rhombohedral Hf$_2$Mn$_3$Ga (space group R$\bar{3}$m)
functional: mBEEF
ΔH$_f$: -0.12 eV atom⁻¹

TiNiPd2 (space group P4/mmm)
functional: DFT-PBEsol
DOS near E$_F$ (about ±0.2 eV): 0.503 states/eV per atom
mean Fermi speed: 2.087 10⁵ m/s
G$_{Hill}$: 102.1 GPa
VRH-averaged elastic modulus E: 263.4 GPa
elastic stiffness constant C$_{11}$: 307.8 GPa
elastic stiffness constant C$_{12}$: 167.0 GPa

cubic Sr$_2$AuP (space group Fm$\bar{3}$m)
functional: DFT-r2SCAN
a-axis lattice constant: 7.518 Å
ρ: 6.303 g cm⁻³
nearest-neighbor distance averaged over all atoms: 3.255 Å
shortest interatomic distance involving Au: 3.255 Å

tetragonal ordered CdS$_{0.75}$Se$_{0.25}$ (space group P$\bar{4}$m2)
functional: r2SCAN+D3(BJ)
mean atomic volume: 25.8 Å³/atom

triclinic Cs$_3$AgF$_6$ (space group P$\bar{1}$), at 4 GPa
functional: DFT-r2SCAN
remark: doubtful: the cells may be in different spin or electronic states, so their differences needn't come from the stated change
computed direct band gap: 0.648 eV

orthorhombic FeNi$_4$ (space group Immm), +3% biaxial strain in the (100) plane
functional: PET-OMat-S (machine-learned potential)
strain energy per atom: 22.40 meV per atom
mean biaxial stress (tension positive): 10.46 GPa

GeSbSe3 (space group R3m)
functional: DFT (LDA)
lowest zone-center optical phonon frequency (negative if imaginary): 58.04 cm-1

cubic ZnTe (space group F$\bar{4}$3m), +2.4% uniaxial strain along [110]
functional: DFT-HSE06
computed electronic band gap: 2.11 eV
lab value: unstrained ZnTe (zincblende, F-43m): band gap 2.28 eV (300 K)

tetragonal ZnCN$_2$ (space group I$\bar{4}$2d), at 6 GPa
functional: DFT-r2SCAN
lowest zone-center optical phonon frequency (negative if imaginary): 49.12 cm-1

triclinic ordered CuGa$_{0.5}$Al$_{0.5}$Se$_{0.5}$S$_{1.5}$ (space group P1)
functional: DFT-PBEsol
remark: doubtful
average ε$_∞$: 8.248
directionally averaged long-wavelength refractive index: 2.872

tetragonal NaLiMgSe$_2$ (space group I$\bar{4}$m2)
functional: DFT-PBEsol
mean atomic volume: 22.6 Å³/atom

tetragonal AuCu$_5$Sn$_2$ (space group I4/mmm), on the lattice of AuCu5Ga2
functional: DFT-PBEsol
DOS near E$_F$ (about ±0.2 eV): 0.263 states/eV per atom

RbBaSb (space group P63/mmc)
functional: LAK
conduction-band effective mass: 0.32 m_e

AgInTe2 (space group R3m)
functional: DFT-r2SCAN
DOS near E$_F$ (about ±0.2 eV): 0.131 states/eV per atom
energy difference ΔE with respect to the I$\bar{4}$2d phase: 62.90 meV per atom

MgZrIrNi (space group F-43m)
functional: optB86b-vdW
remark: without LO-TO splitting
top zone-centre optical mode: 298 cm-1

tetragonal Be$_4$ZnSe$_5$ (space group I$\bar{4}$m2)
functional: SevenNet-l3i5 (machine-learned potential)
lowest zone-center optical phonon frequency (negative if imaginary): 67.29 cm-1

In3PSb2 (space group P3m1)
functional: LAK
remark: doubtful: it includes the strain energy of another functional's geometry
ΔH$_f$: -0.30 eV atom⁻¹

RbK4AuBi2 (space group R-3m, No. 166)
functional: MACE-MPA-0+D3(BJ) (machine-learned potential)
remark: without LO-TO splitting
top zone-centre optical mode: 148 cm-1

MoN2 (space group P-6m2), at 4 GPa
functional: DFT-HSE06
computed direct band gap: 1.825 eV

orthorhombic Mn$_2$FeRu (space group Pmm2), at 4 GPa
functional: r2SCAN+rVV10
DOS near E$_F$ (about ±0.2 eV): 1.068 states/eV per atom
mean Fermi speed: 3.418 10⁵ m/s

monoclinic ordered Ba$_{0.5}$Ca$_{0.5}$N$_6$ (space group Pm)
functional: DFT-HSE06
ρ: 2.746 g cm⁻³
nearest-neighbor distance averaged over all atoms: 1.370 Å
a-axis lattice constant: 5.477 Å
b-axis length: 4.075 Å
cell length c: 9.503 Å
interaxial angle β in the conventional cell: 99.93 °

B11 TiAu (space group P4/nmm)
functional: DFT-PBEsol
phonon-limited in-plane resistivity ρ$_{ab}$ at 300 K: 12.46 micro-ohm cm
e-ph resistivity at 300 K (I ∥ c): 29.66 micro-ohm cm
electron-phonon coupling strength λ: 0.228
average distance an electron travels between collisions at 300 K: 9.159 nm

trigonal SrInGa (space group P3m1)
functional: PET-MAD-S 1.6 (machine-learned potential)
remark: doubtful: it relaxed to a cell whose proportions differ from the given one's by over 8%
lowest zone-center optical phonon frequency (negative if imaginary): 60.05 cm-1

Pb3PO4F3 (space group P1)
functional: DSH
computed direct band gap: 6.875 eV